ωB97M-V//PBE0-D3(BJ) predicts that the gas-phase reaction [BHMe2]2 → 2 BHMe2 (remark: not checked against measurements) has a heat of dissociation at 298 K of 95.3 kJ mol⁻¹, a ΔGr at 298 K and 1 bar of 34 kJ mol⁻¹, a ΔGr at 500 K and 1 bar of -7 kJ mol⁻¹ and a ΔGr at 700 K and 1 bar of -47 kJ mol⁻¹.
ωB97M-V//PBE0-D3(BJ) gives the gas-phase reaction [Al(OtBu)3]2 → 2 Al(OtBu)3 (remark: not checked against measurements) a heat of dissociation at 298 K of 289.0 kJ mol⁻¹, a ΔGr at 298 K and 1 bar of 219 kJ mol⁻¹, a ΔGr at 500 K and 1 bar of 173 kJ mol⁻¹ and a ΔGr at 700 K and 1 bar of 128 kJ mol⁻¹.
ωB97M(2)//PBE0-D3(BJ) predicts that the gas-phase reaction [InMe2(NH2)]2 → 2 InMe2(NH2) (remark: not checked against measurements) has a heat of dissociation at 298 K of 208.6 kJ mol⁻¹.
ωB97M-V//PBE0-D3(BJ) gives the gas-phase reaction [Be(NEtMe)2]2 → 2 Be(NEtMe)2 (remark: not checked against measurements) a heat of dissociation at 298 K of 219.6 kJ mol⁻¹, a ΔGr at 298 K and 1 bar of 151 kJ mol⁻¹, a ΔGr at 500 K and 1 bar of 104 kJ mol⁻¹ and a ΔGr at 700 K and 1 bar of 58 kJ mol⁻¹.
ωB97M-V//PBE0-D3(BJ) gives the gas-phase reaction [CaH2]2 → 2 CaH2 (remark: not checked against measurements) a heat of dissociation at 298 K of 214.2 kJ mol⁻¹, a ΔGr at 298 K and 1 bar of 167 kJ mol⁻¹, a ΔGr at 500 K and 1 bar of 135 kJ mol⁻¹ and a ΔGr at 700 K and 1 bar of 104 kJ mol⁻¹.
CCSD(T)//PBE0-D3(BJ) gives the gas-phase reaction [RhCl(PF3)2]2 → 2 RhCl(PF3)2 (remark: not checked against measurements) a heat of dissociation at 298 K of 238.5 kJ mol⁻¹.
PBE0-D3(BJ) gives the gas-phase reaction [Sb(OMe)3]2 → 2 Sb(OMe)3 (remark: not checked against measurements) a heat of dissociation at 298 K of 58.3 kJ mol⁻¹ and a ΔS of reaction at T = 298 K and p = 1 bar of 214 J/(mol K).
ωB97M-V//PBE0-D3(BJ) gives the gas-phase reaction [Ti(SH)4]2 → 2 Ti(SH)4 (remark: not checked against measurements) a heat of dissociation at 298 K of 83.9 kJ mol⁻¹, a ΔGr at 298 K and 1 bar of 16 kJ mol⁻¹, a ΔGr at 500 K and 1 bar of -31 kJ mol⁻¹ and a ΔGr at 700 K and 1 bar of -76 kJ mol⁻¹.
ωB97M(2)//PBE0-D3(BJ) predicts that the gas-phase reaction Ru2F10 → 2 RuF5 (remark: not checked against measurements; a ground state's spin is unsure) has a 298 K dissociation enthalpy of 201.8 kJ mol⁻¹.
r2SCAN-D4//PBE0-D3(BJ) gives the gas-phase reaction [Ga(NEtMe)]2 → 2 Ga(NEtMe) (remark: not checked against measurements) a heat of dissociation at 298 K of 89.3 kJ mol⁻¹.
ωB97M-V//PBE0-D3(BJ) gives the gas-phase reaction [GaMe]2 → 2 GaMe a heat of dissociation at 298 K of 21.5 kJ mol⁻¹, a ΔGr at 298 K and 1 bar of -15 kJ mol⁻¹, a ΔGr at 500 K and 1 bar of -42 kJ mol⁻¹ and a ΔGr at 700 K and 1 bar of -68 kJ mol⁻¹.
r2SCAN-D4//PBE0-D3(BJ) gives the gas-phase reaction Al2(C2H5)6 → 2 Al(C2H5)3 (remark: not checked against measurements) a 298 K dissociation enthalpy of 101.7 kJ mol⁻¹.
r2SCAN-D4//PBE0-D3(BJ) predicts that the gas-phase reaction [CaMe2]2 → 2 CaMe2 (remark: not checked against measurements) has a heat of dissociation at 298 K of 225.5 kJ mol⁻¹.
r2SCAN-D4//PBE0-D3(BJ) gives the gas-phase reaction [In(OMe)]2 → 2 In(OMe) (remark: not checked against measurements) a heat of dissociation at 298 K of 158.3 kJ mol⁻¹.
ωB97M(2)//PBE0-D3(BJ) predicts that the gas-phase reaction [B(OEt)3]2 → 2 B(OEt)3 (remark: not checked against measurements; the dimer is a loose pair) has a heat of dissociation at 298 K of 28.3 kJ mol⁻¹.
r2SCAN-D4//PBE0-D3(BJ) gives the gas-phase reaction [Mo(NMe2)4]2 → 2 Mo(NMe2)4 (remark: not checked against measurements; the dimer is a loose pair) a heat of dissociation at 298 K of 19.2 kJ mol⁻¹.
PBE0-D3(BJ) gives the gas-phase reaction [AlMe2(vinyl)]2 → 2 AlMe2(vinyl) (remark: not checked against measurements) a heat of dissociation at 298 K of 125.2 kJ mol⁻¹ and a ΔS of reaction at T = 298 K and p = 1 bar of 222 J/(mol K).
ωB97M(2)//PBE0-D3(BJ) predicts that the gas-phase reaction [InH2(SMe)]2 → 2 InH2(SMe) (remark: not checked against measurements) has a heat of dissociation at 298 K of 163.6 kJ mol⁻¹.
PBE0-D3(BJ) predicts that the gas-phase reaction [InMe2F]2 → 2 InMe2F has a heat of dissociation at 298 K of 181.7 kJ mol⁻¹ and a ΔS of reaction at T = 298 K and p = 1 bar of 175 J/(mol K).
ωB97M-V//PBE0-D3(BJ) predicts that the gas-phase reaction [Ag(iPr-fmd)]2 → 2 Ag(iPr-fmd) (iPr-fmd: N,N'-diisopropylformamidinato) (remark: not checked against measurements) has a heat of dissociation at 298 K of 337.1 kJ mol⁻¹, a ΔGr at 298 K and 1 bar of 270 kJ mol⁻¹, a ΔGr at 500 K and 1 bar of 224 kJ mol⁻¹ and a ΔGr at 700 K and 1 bar of 179 kJ mol⁻¹.
r2SCAN-D4//PBE0-D3(BJ) gives the gas-phase reaction [La(NEt2)3]2 → 2 La(NEt2)3 (remark: not checked against measurements) a heat of dissociation at 298 K of 189.3 kJ mol⁻¹.
ωB97M(2)//PBE0-D3(BJ) predicts that the gas-phase reaction [Ga(NHMe)3]2 → 2 Ga(NHMe)3 (remark: not checked against measurements) has a heat of dissociation at 298 K of 167.3 kJ mol⁻¹.
r2SCAN-D4//PBE0-D3(BJ) predicts that the gas-phase reaction [HfCl4]2 → 2 HfCl4 (remark: not checked against measurements) has a heat of dissociation at 298 K of 29.0 kJ mol⁻¹.
ωB97M-V//PBE0-D3(BJ) predicts that the gas-phase reaction [La(NMe2)3]2 → 2 La(NMe2)3 (remark: not checked against measurements) has a heat of dissociation at 298 K of 206.6 kJ mol⁻¹, a ΔGr at 298 K and 1 bar of 149 kJ mol⁻¹, a ΔGr at 500 K and 1 bar of 107 kJ mol⁻¹ and a ΔGr at 700 K and 1 bar of 66 kJ mol⁻¹.
ωB97M(2)//PBE0-D3(BJ) gives the gas-phase reaction [B(CF3)3]2 → 2 B(CF3)3 (remark: not checked against measurements; a species has a lower, rearranged form; the dimer is a loose pair) a heat of dissociation at 298 K of 26.5 kJ mol⁻¹.
r2SCAN-D4//PBE0-D3(BJ) gives the gas-phase reaction Mo2I8 → 2 MoI4 (remark: not checked against measurements; a ground state's spin is unsure) a 298 K dissociation enthalpy of 23.9 kJ mol⁻¹.
ωB97M(2)//PBE0-D3(BJ) gives the gas-phase reaction [Ag(OH)]2 → 2 Ag(OH) (remark: not checked against measurements) a heat of dissociation at 298 K of 179.3 kJ mol⁻¹.
PBE0-D3(BJ) gives the gas-phase reaction [V(OH)4]2 → 2 V(OH)4 (remark: not checked against measurements; a ground state's spin is unsure) a heat of dissociation at 298 K of 85.8 kJ mol⁻¹ and a ΔS of reaction at T = 298 K and p = 1 bar of 204 J/(mol K).
CCSD(T)//PBE0-D3(BJ) gives the gas-phase reaction [GeCl2]2 → 2 GeCl2 (remark: not checked against measurements) a heat of dissociation at 298 K of 65.8 kJ mol⁻¹.
r2SCAN-D4//PBE0-D3(BJ) gives the gas-phase reaction [Ta(OEt)5]2 → 2 Ta(OEt)5 (remark: not checked against measurements) a heat of dissociation at 298 K of 150.1 kJ mol⁻¹.
ωB97M-V//PBE0-D3(BJ) gives the gas-phase reaction [LaBr3]2 → 2 LaBr3 (remark: not checked against measurements) a heat of dissociation at 298 K of 199.2 kJ mol⁻¹, a ΔGr at 298 K and 1 bar of 147 kJ mol⁻¹, a ΔGr at 500 K and 1 bar of 108 kJ mol⁻¹ and a ΔGr at 700 K and 1 bar of 69 kJ mol⁻¹.
rev-vdW-DF2//PBE0-D3(BJ) gives the gas-phase reaction Ru2O2F8 → 2 RuOF4 (remark: not checked against measurements) a 298 K dissociation enthalpy of 10.9 kJ mol⁻¹.